hydroxylated wurtzite ZnO(10-10), with 3.0 terminal OH, 3.0 bridging OH and 3.0 H2O per nm², reaction O-H* + AlCl3 → O-AlCl2* + HCl (first ligand exchange), 1.34 nm² cell; r2SCAN+rVV10 (remark: other bonds change too); ZPE correction to the activation barrier, measured from an intermediate -0.21 eV; zero-point energy correction to the transition-state energy relative to the separated reactants 0.01 eV; zero-point vibrational contribution to ΔE_ads in the pre-reaction state 0.04 eV; ΔE_ZPE of the overall reaction, from separated reactants to separated products -0.12 eV
H-terminated Ge(111) (one H per surface Ge atom), etch step (*Ge)GeBr3 + H2O(g) → *GeH + GeBr3(OH)(g) (H2O breaking the last Ge-Ge back bond), 1.25 nm² surface cell; r2SCAN+rVV10; ΔE_ZPE, adsorbed reactant to TS -0.05 eV; ZPE correction to the transition-state energy relative to the separated reactants -0.01 eV; vibrational zero-point correction to ΔE_ads of the unreacted molecule 0.04 eV; ZPE contribution to the overall reaction energy (reactants and products both separated) -0.03 eV
hydroxylated monoclinic HfO₂(001), with 7.6 bridging OH per nm², reaction O-H* + O-Ti(OiPr)3* → (O)2Ti(OiPr)2* + iPrOH (later ligand exchange; following O-H* + Ti(OiPr)4 → O-Ti(OiPr)3* + iPrOH; the grafted Ti is bonded to two O and one OH of the surface), 1.06 nm² supercell; r2SCAN+rVV10; zero-point vibrational energy correction to the activation barrier -0.09 eV; change in zero-point energy on reaction to the separated products 0.00 eV
Si(100)-(2×1):Cl with one Cl on each dimer atom, etch step (*Si)2(*SiCl)SiCl + Br(g) → Si-Br-Si, with the radical bridging the two atoms whose bond has parted (Br• breaking the Si-Si dimer bond), 1.18 nm² surface cell; r2SCAN+rVV10 (remark: other bonds change too; the saddle covers only part of the step); ZPE(TS) − ZPE(adsorbed state) -0.01 eV